Calculated properties

## Zn2Al3 (space group R-3m)
r²SCAN-L results
remark: doubtful: it includes the strain energy of another functional's geometry
formation energy: 0.03 eV atom⁻¹

## Zn2GeSiBiSb3 (space group P1)
PET-OMAD-S (machine-learned potential) results
formation energy: 0.08 eV atom⁻¹